Q: What does DFT (LDA) give for orthorhombic TlIn3SbBi3 (Amm2, orthorhombic) (biaxially strained by +1.5% in the (001) plane)?
A: The theoretical bandgap energy is 0.00 eV.

Task: estimate the HSE06@PBE result for hexagonal ordered BiGa0.5In0.5O3 (P-6m2, hexagonal).
Answer: theoretical bandgap energy 2.32 eV

Q: What does SCAN give for γ-Ge3N4 (Fd-3m)?
A: The theoretical bandgap energy is 2.57 eV.

Q: What does DFT-PBEsol give for AlGaN2 (P4/mmm) (on the lattice of ScGaN2) (remark: doubtful: the gap is so narrow that the bands may be crossed or inverted)?
A: The theoretical bandgap energy is 0.04 eV.